Computed values

With WC, we obtain for orthorhombic platinum silicide(010) (7.3 Å slab) (remark: doubtful: it includes the strain energy of another functional's geometry) a surface energy of 1.64 J/m². Calculations on In2AlAs3(11-20) (space group P3m1) (8.5 Å slab) with DFT (r2SCAN) (remark: doubtful: it includes the strain energy of another functional's geometry) yield a surface energy of 0.60 J/m².